Calculated properties

copper antimony ditelluride in Pnma, #62 (temperature: 300) was studied in r²SCAN+rVV10, where its r2SCAN BTE 4ph share of heat-carrying phonon scattering at T = 300 K equals 14.6 % and its mean free path above which phonons carry half of the heat at 300 K (Boltzmann transport, r²SCAN) equals 31.2 nm.
Within r2SCAN, AlGaMgO₄ in P4₁22, #91 is found to have a κ_L along a at 300 K (BTE, r2SCAN) of 19.61 W/m-K, a lattice thermal conductivity along the b axis at 300 K (BTE, r2SCAN) of 19.61 W/m-K, a c-axis lattice thermal conductivity at 300 K from the Boltzmann transport equation with r2SCAN of 22.18 W/m-K, a mean free path above which phonons carry half of the heat at 300 K (Boltzmann transport, r²SCAN) of 169.9 nm, an isotropic average of the lattice thermal conductivity tensor at 300 K without isotopic disorder (phonon Boltzmann equation, r2SCAN meta-GGA) of 20.68 W/m-K and a r2SCAN BTE 4ph share of heat-carrying phonon scattering at T = 300 K of 2.0 %.